Calculated properties

- bare GaAs(110), surface Ga atom (bonded to 3 As, and to O of the adsorbate; 0.4 Å below the adsorbate-free surface's top heavy atom) beside intact adsorbed RuO4, coverage 0.74 per nm²: r2SCAN ΔSCF on r2SCAN+rVV10 geometries (remark: its lab check passed, but had no case like this; partly dissociated, with a bond stretched by over 18%; a bond of the surface opens) Ga 2p3/2 CLS relative to the substrate component -0.40 eV, Ga 2p3/2 initial-state shift vs. the substrate line -0.66 eV, final-state contribution to the Ga 2p3/2 core-level shift relative to the substrate peak 0.26 eV
- Si(100) (2×1) surface with two H per dimer, one on each dimer atom, reaction Si-H* + Sb(NMe2)3 → Si-Sb(NMe2)2* + HNMe2 (ligand exchange on a hydrogen-ended surface), 1.18 nm² supercell: RPBE//r2SCAN+rVV10 (remark: not checked against measurements) ΔE‡ (from the adsorbed state) 0.56 eV, ETS − E(separated reactants) 1.16 eV, activation energy of the reverse reaction starting from the adsorbed products 0.44 eV
- cobalt silicide CoSi2 in Fm-3m, No. 225, one extra Cu atom, on a Co site, having kicked out the Co atom: RPBE (remark: not checked against measurements) formation energy above that of the most favorable Cu site, at the Co-rich extreme where the formation energy of a native defect falls to zero 0.10 eV, formation energy above that of the most favorable Cu site, at the Si-rich extreme where the formation energy of a native defect falls to zero 1.01 eV, relative formation energy of Cu (most stable site = 0) at chemical potentials midway between the two limits 0.55 eV
- amorphous In-Ga-Zn-O (In:Ga:Zn = 3:2:1), In atom (bonded to 5 O at 2.06 to 2.47 Å), sample 8, generated by quenching, no defect introduced: HSE06 on r2SCAN geometries (remark: such values missed their lab check, which had only other elements; a learned potential made the glass) C_Q (e²qQ/h) of ¹¹⁵In -135 MHz
- α-quartz GeO2, Hf–Si defect pair (Hf_Ge–Si_Ge), charge +1, spin 1/2, about C1 symmetry, nucleus: O with 1 Ge at 1.74 Å and 1 Hf at 1.91 Å, 3.1 Å from the atom with the most spin: HSE06 (remark: HSE06, which gave the structure, may spread the hole too far) spin-up minus spin-down p occupation in the atom's PAW sphere 0.046 electrons
- Sc,W:HfO2, orthorhombic Pbcn, 12.5% Sc + 6.25% W on cation sites, fully relaxed Hf26Sc4W2O64 supercell, one special quasi-random structure: LDA (remark: not checked against measurements) shortest lattice parameter of the pseudocubic cell 4.855 angstrom, second-longest pseudocubic lattice parameter 5.140 angstrom, length of the longest pseudocubic cell edge 5.645 angstrom
- Mg located at the Σ7 (0001) twist grain boundary of hcp Ru, area per solute atom of 1.33 nm²: PBEsol (remark: the same calculation in r2SCAN missed its lab check) impurity segregation energy from substitutional solution in bulk ruthenium, energetically most favourable site (negative if bound) -0.76 eV
- (10-10) surface of β-Si3N4 bearing 4.5 NH2 and 4.5 NH per square nanometer, band of the antisymmetric Si-N stretch of NH bonded to two Si (one mode per cell) at the reacting site after the step N-H* + SiMe3(NMe2) → N-SiMe3* + HNMe2, 1.3 nm² surface cell: HSE06-D3(BJ) (remark: such values missed their lab check in r2SCAN+rVV10; the product may have lower forms) harmonic vibrational wavenumber ν̃ 967 cm⁻¹
- free-standing (101) slab of polar orthorhombic (Pca21) ZrO2 with 8 cation layers, c is the polar axis, O adatoms bound as peroxide, 1 per 37 Å² on each surface: r2SCAN+rVV10 (remark: not checked against measurements; it may have no barrier to the lower form; only metastable) ⟨M–O⟩ bond length of 2-coordinated O at the positive polar (P⁺) termination 2.01 angstrom, mean Bader charge of 2-coordinate oxygen at the positively polarised face -1.26 e, ⟨M–O⟩ bond length of 3-coordinated O at the positive polar (P⁺) termination 2.13 angstrom, mean Bader charge of 3-coordinate oxygen at the positively polarised face -1.33 e, mean bond length of peroxide O bound to 2 cations (at the polarization's positive face) 2.26 Å, mean Bader charge of peroxide O bound to 2 cations (at the polarization's positive face) -0.70 e
- α-quartz SiO2(0001) surface with 9.7 geminal OH groups per nm², etch step (*O)SiF3 + CH3F(g) → *OCH3 + SiF4(g) (CH3F breaking the last Si-O back bond; once the site has reacted with 1 HF), cell area 1.44 nm²: HSE06-D3(BJ)//r2SCAN+rVV10 with a ωB97M-V cluster correction (remark: not checked against measurements; a better way to the gas may need less; other bonds change too) desorption energy of the gas-phase product 0.24 eV
- m-HfO2, Br incorporated on the O sublattice, Wyckoff position 4e, coordinated by 3 Hf and 1 O at an average distance of 2.19 Å: r2SCAN with HSE06 band edges (remark: an unsure finite-size correction; the host's gap may be too narrow; this method missed its lab check) (+3/+1) defect level above the top of the valence band 0.86 eV, (+3/+1) defect level below the bottom of the conduction band 4.83 eV
- Hf(N(CH3)2)3(NH)* on Hf/N-terminated HfN(100): RPBE//rev-vdW-DF2 (remark: the same calculation in rev-vdW-DF2 missed its lab check) formation energy relative to Hf(s), CH4(g), NH3(g) and H2(g) 3.54 eV
- InGaZnO4 (amorphous, low density, 5.24 g/cm³), H on metal at an O vacancy holding one H (charge -1; with two electrons trapped on metals): LAK on r2SCAN geometries (remark: such values missed their lab check, which had only other elements; a learned potential made the glass; some sites may ionize in a larger cell; some sites include a lasting rearrangement of the glass; most sites are probably less stable than at charge +1) absolute ²H quadrupole coupling constant C_Q, averaged over 30 sites 0.069 MHz, ²H C_Q magnitude (min. of 30 sites) 0.042 MHz, maximum magnitude of the ²H quadrupolar coupling constant C_Q over 30 sites 0.098 MHz, ²H C_Q magnitude std. dev. (1σ, 30 sites) 0.015 MHz, magnitude of the ²H quadrupole coupling constant C_Q (e²qQ/h), mean of 10 sites bonded to 1 Ga and 1 Zn 0.073 MHz
- undercoordinated Ge atom (three bonds to Si, one dangling bond) near the boundary between SiO2 and the (001) surface of relaxed Si0.75Ge0.25, 0.5 Å into the Si0.75Ge0.25 from interface 2, total charge +1, reaction: Ge-H + H in a bond of the channel → bare Ge + H2: r2SCAN (remark: one path at one site in one model; may include a change elsewhere in the stack; the reactants have a lower arrangement; only H's modes are counted; the same calculation in HSE06 missed its lab check) ZPE correction to Ea,fwd with ordinary hydrogen (protium) -0.090 eV, zero-point vibrational energy (ZPVE) correction to the forward barrier height, deuterium case -0.064 eV, zero-point contribution to the barrier of the back reaction with hydrogen -0.086 eV, zero-point energy correction to the reverse barrier for deuterium -0.061 eV, ΔZPE of reaction for H -0.004 eV, zero-point vibrational energy (ZPVE) correction to the energy of reaction, deuterium case -0.003 eV
- bilayer of H-WSeTe (Te-W-Se from the bottom) on H-WSeTe (Se-W-Te from the bottom) in AbA BcB stacking, anion positions in capital letters, lowest atomic plane first: optB86b-vdW (remark: not checked against measurements) Ev vs. top-surface vacuum level -5.452 eV, EC − E_vac,top -4.208 eV
- reaction Pt(CH3)2(Cp)* → Pt(CH3)(Cp)* + CH3* on Pt(111): harmonic transition-state theory on r2SCAN+rVV10//rev-vdW-DF2 (remark: the same calculation in rev-vdW-DF2 missed its lab check on barriers; an adsorbate's ring lies on the surface, and has nearly left its metal) log10 of the forward rate coefficient in s⁻¹ at 200 °C 6.7, log10 of the forward rate coefficient in s⁻¹ at 300 °C 7.7, log10 of the forward rate coefficient in s⁻¹ at 400 °C 8.4, lg(k_rev/s⁻¹) at 300 °C, site-normalised, unit coverages 3.7
- surface reaction RhCl(PF3)2_ads → Rh(PF3)2_ads + Cl_ads on Rh(211) with 11.2 × 10¹⁴ cm⁻² of preadsorbed B, supercell area of 1.78 nm²: harmonic transition-state theory on rev-vdW-DF2 (remark: this method missed its lab check on clean surfaces' barriers; the surface itself rearranges; a bond is so stretched that an adsorbate may be little more than its pieces; it may split as it lands; only an estimate, as no saddle converged; may be too fast, as any rise to the separated fragments isn't counted) log10 of the forward rate coefficient in s⁻¹ at 200 °C 10.3, log10 of the forward rate coefficient in s⁻¹ at 300 °C 10.7, log10 of the forward rate coefficient in s⁻¹ at 400 °C 11.0
- Mo at the Σ5(001) twist GB in fcc Ir, solute concentration per unit boundary area: 1.35 nm⁻²: RPBE (remark: the same calculation in r2SCAN missed its lab check) ΔE_seg of the lowest-energy segregation site vs. the most stable bulk Ir site (negative = favourable) -0.18 eV
- third transition state in the aqueous cleavage of the Ge-Ge bond of Ge(GeH3)(OH)2-GeH3 (a cluster model of germanium) by HF2⁻, 4 further explicit waters, etchant at 1 mol/L, associative path; at this point: H transfer: ωB97M-V/SMD//B3LYP-D4 q_IAO(central Ge) 1.38 e, leaving-germanium IAO charge -0.17 e
- α-Al2O3, Ga–La defect pair (Ga_Al–La_Al), energetically preferred configuration in each charge state: DD-r2SCAN (remark: not checked against measurements) V_rel (q = -2, EF = VBM) 31.8 Å^3, relaxation volume at charge -2, Fermi level at the bottom of the conduction band 15.7 Å^3, dE_f/dε_∥ ((001) biaxial strain, tension positive, charge state -2, EF = E_VBM) -1332 meV/%, lowest slope of formation energy vs. tensile strain among defect orientations, uniaxial stress along [100], charge -2, Fermi level at the valence band maximum -535 meV/%, maximum strain derivative of the defect formation energy over orientations, uniaxial tension along [100], charge state -2, Fermi level at the VBM -393 meV/%
- amorphous Ga-Zn oxide (Ga:Zn = 1:2), Zn atom (bonded to 4 O; 2.43 Å from the defect) at interstitial H (charge -1; as a hydroxyl; nearest metals Zn at 2.2 Å, Zn at 2.4 Å, Zn at 2.4 Å, Zn at 2.5 Å and Zn at 2.6 Å): r2SCAN (remark: not checked against measurements; a learned potential made the glass; metals trap two of the electrons, and in HSE06 such forms are almost never as stable as charge +1; includes a lasting rearrangement of the glass; without the cell's charged background, about 0.2 eV higher per unit of positive charge; with the core hole its sign may differ) Zn 1s XPS binding energy shift (initial-state approximation) referenced to the mean of all Zn sites in the defect-free film 0.01 eV, initial-state zinc 1s core-electron binding energy minus that of the same atom without the defect 0.03 eV
- second TS in the Si-N bond-breaking reaction of the SiCN model cluster SiF3-NHSi(CH3)3 with HF2⁻(aq), 3 further explicit waters, etchant at 1 mol/L, associative path; at this point: 2 H transfers: B3LYP-D4/C-PCM Si-N bond distance (bond to the leaving group) 1.770 angstrom, imaginary frequency magnitude 898 cm⁻¹
- gaseous Nb(iPr)F4, name: tetrafluoro(isopropyl)niobium: ωB97X-D3(BJ) largest fluorine–niobium–fluorine bond angle 172 °
- niobium silicide NbSi2 in P6222, No. 180, one B atom captured by the Nb monovacancy: r2SCAN (remark: not checked against measurements) log₁₀ cv for 50% B trapping at 100 °C (cv in vacancies per host atom) -9.3, log₁₀ cv for 50% B trapping at 400 °C (cv in vacancies per host atom) -5.6, log₁₀ cv for 50% B trapping at 800 °C (cv in vacancies per host atom) -3.9